1. Ag at the Σ5 (001) twist grain boundary in fcc Cu, most stable site, one solute atom per 0.64 nm²: DFT (r2SCAN) solute-to-nearest-Cu distance for the Ag solute 2.65 Å, net Bader charge of the Ag solute -0.12 e, Voronoi volume VV of solute Ag 13.9 Å^3